r2SCAN meta-GGA run on NaGaTe2 [P1], no spin finished: mass density = 4.37 g/cm³, cohesive energy = 2.77 eV atom⁻¹
r²SCANh run on Al6 Ni1 O12 Ti1 [R-3] finished: V/N = 9 Å^3/atom
r²SCAN+U, with Sm³⁺ and U = 5 eV run on Nd1 O12 Sm2 Ta3 [C2/c], U: 5, valence: 3, element: Sm (remark: with that U on Sm alone) finished: energy position of the topmost occupied 4f state from r²SCAN+U = -2.7 eV, position of the lowest unoccupied 4f level (r2SCAN+U) = 3.3 eV
r2SCAN meta-GGA run on Al2GeO5 [P-1] finished: formation energy per atom = -2.7 eV atom⁻¹
r²SCAN+rVV10 run on O9 Pb3 Ti1 Zr2 [P3m1] finished: mass density = 8.01 g/cm³, formation energy with respect to competing phases = 29 meV atom⁻¹, cohesive energy = 6.13 eV atom⁻¹
HSE06+D3 run on Ag1 Ga1 Hg2 Te4 [I-42m] finished: V/N = 31 Å^3/atom
r2SCAN meta-GGA run on Ba12Sr4Ca7Mo8O45(BO3) [P1], (010) surface (remark: perhaps lowered by a distortion) finished: specific surface energy = 1.0 J m⁻²
r2SCAN meta-GGA run on Be1 F6 Sn1 [R-3] finished: modulus of elasticity in shear = 47 GPa, modulus of elasticity in tension = 105 GPa
HSE06 hybrid DFT run on Mg2GeO4 (magnesium orthogermanate) [Pnma] finished: formation energy per atom = -2.4 eV atom⁻¹
r²SCAN+D4 run on SbSeCl [P3m1] finished: mass density = 4.61 g/cm³, formation energy with respect to competing phases = 43 meV atom⁻¹
r2SCAN meta-GGA run on TlBi4In7S18 [Pm], neutral S vacancy, S-rich finished: energy of formation = 0.6 eV
r²SCAN+rVV10 run on NH4Mo3S6·NH3(001) surface [P-1] finished: specific surface energy = 0.3 J m⁻²
r2SCAN meta-GGA run on Ge1 Pt3 [I4/mcm] finished: formation energy per atom = -0.3 eV atom⁻¹
HSE06 hybrid DFT run on HfAl4C4 [P63mc] finished: theoretical band gap = 0.6 eV
r2SCAN meta-GGA run on Cu1 Ni4 O15 Sr6 [C2] finished: mass density = 5.46 g/cm³, formation energy with respect to competing phases = 0 meV atom⁻¹, cohesive energy = 4.96 eV atom⁻¹
r2SCAN meta-GGA run on Ba4 In3 O10 Tl1 [Pma2] finished: formation energy per atom = -2.2 eV atom⁻¹